{"compound": "amorphous Ga-Zn oxide (Ga:Zn = 5:1)", "system": "O atom (bonded to 3 Ga; 3.45 Å from the defect) at an O vacancy holding one H (charge +1; as H on metal; the missing O was bonded to 3 Ga; nearest metals Ga at 1.9 Å, Ga at 2.0 Å, Ga at 2.3 Å, Ga at 3.4 Å and Ga at 3.4 Å)", "method": "r2SCAN meta-GGA", "remark": "not checked against measurements; a learned potential made the glass; without the cell's charged background, about 0.2 eV higher per unit of positive charge; with the core hole its sign may differ", "initial-state O 1s core-level shift (CLS) from the mean O binding energy in the defect-free film [eV]": -0.20, "defect-induced initial-state shift in the O 1s binding energy of the same atom [eV]": 0.05}
{"compound": "amorphous indium gallium zinc oxide with an atomic ratio of In:Ga:Zn = 3:1:1", "system": "O atom (bonded to 4 In; 2.99 Å from the defect) at an O vacancy holding one H (charge +1; as H on metal; the missing O was bonded to 3 In and 1 Zn; nearest metals In at 2.1 Å, In at 2.2 Å, Zn at 2.2 Å, In at 2.4 Å and Ga at 2.9 Å)", "method": "r2SCAN meta-GGA", "remark": "not checked against measurements; a learned potential made the glass; without the cell's charged background, about 0.2 eV higher per unit of positive charge; with the core hole its sign may differ", "initial-state O 1s core-level shift (CLS) from the mean O binding energy in the defect-free film [eV]": 0.29, "defect-induced initial-state shift in the O 1s binding energy of the same atom [eV]": 0.00}
{"compound": "amorphous In-Ga-Zn oxide (In:Ga:Zn = 2:3:1)", "system": "O atom (bonded to 4 In; 3.73 Å from the defect) at an O vacancy (charge +2; the missing O was bonded to 2 In, 1 Ga and 1 Zn; nearest metals In at 2.3 Å, In at 2.6 Å, Zn at 2.7 Å, Ga at 2.7 Å and In at 3.4 Å)", "method": "r2SCAN meta-GGA", "remark": "not checked against measurements; a learned potential made the glass; without the cell's charged background, about 0.2 eV higher per unit of positive charge; with the core hole its sign may differ", "initial-state O 1s core-level shift (CLS) from the mean O binding energy in the defect-free film [eV]": -0.10, "defect-induced initial-state shift in the O 1s binding energy of the same atom [eV]": -0.16}
{"compound": "amorphous ternary oxide containing indium and zinc in a mole ratio of 1 to 1", "system": "O atom (bonded to 1 In and 2 Zn; to 2 In and 2 Zn without the defect; 2.78 Å from the defect) at interstitial H (charge -1; as a hydroxyl; nearest metals Zn at 2.5 Å, Zn at 2.5 Å, In at 2.6 Å, In at 2.9 Å and In at 3.1 Å)", "method": "r2SCAN meta-GGA", "remark": "not checked against measurements; a learned potential made the glass; it may ionize in a larger cell; metals trap two of the electrons, and in HSE06 such forms are almost never as stable as charge +1; includes a lasting rearrangement of the glass; without the cell's charged background, about 0.2 eV higher per unit of positive charge; with the core hole its sign may differ", "initial-state O 1s core-level shift (CLS) from the mean O binding energy in the defect-free film [eV]": -0.18, "defect-induced initial-state shift in the O 1s binding energy of the same atom [eV]": -0.23}